DFT results

[HSE06 (partly with r²SCAN force constants) + T-matrix] 4H-SiC (P63mc), Pt on Si's site, 4H polytype, hexagonal (h) Si site, charge -1, 3 unpaired electrons (remark: not checked against measurements; the defect's scattering is probably a little low; a weak resonance can come from the cell's size; leaves out scattering by the defect's spin or reorientation; from a small supercell, whose images affect the defect strongly): phonon frequency at the scattering resonance = 3.1 THz